We ran r2SCAN meta-GGA on Au substituting for Cd in Cs4CdZnPb2 in C2/m (1 in 4) and found that its total spin magnetic moment of the cell is 1 μB and its maximum site-projected spin moment is 0.088 μB.